Within GGA-PBEsol, BaAuO2 (C2/m) is found to have a density of states within about 0.4 eV of the Fermi energy of 1.075 states/eV per atom.

Ni6CoTi (P4/mmm, #123) was studied in r2SCAN+rVV10, where its density of states within about 0.4 eV of the Fermi energy equals 0.819 states/eV per atom, its spin polarization P close to the Fermi level equals -67.66 % and its max. atomic spin moment ms equals 2.170 μB.

Within r²SCAN, a neutral vacant oxygen site (VO) in InY3O (P6_3/mmc, #194) (30 atoms per supercell) is found to have a density of states within about 0.4 eV of the Fermi energy of 0.858 states/eV per atom.

Within MS0, ZrHf3C3N (Cm, #8) is found to have a density of states within about 0.4 eV of the Fermi energy of 0.153 states/eV per atom.

Within GGA-PBEsol, IrY8Si15 (P-6m2, #187) is found to have a density of states within about 0.4 eV of the Fermi energy of 0.406 states/eV per atom.

Nb substituting for Sn in ZrTi2SnS8 (P2/m) (1 in 4) was studied in rVV10, where its density of states within about 0.4 eV of the Fermi energy equals 0.248 states/eV per atom.

Within r²SCAN, Al2Cu3Zn3Ca4 (Pm, #6) is found to have a density of states within about 0.4 eV of the Fermi energy of 0.434 states/eV per atom, a polycrystalline shear modulus in the Voigt-Reuss-Hill approximation of 35.16 GPa, a Hill Young's modulus EH of 88.64 GPa, a Poisson's ratio νH in the Hill approximation of 0.261, a longitudinal sound speed in the polycrystalline material of 4.968 km/s and a transverse wave speed cT in a polycrystalline solid of 2.827 km/s.

La2Pd3AgP4 (C222) was studied in r2SCAN+SOC, where its density of states within about 0.4 eV of the Fermi energy equals 0.323 states/eV per atom.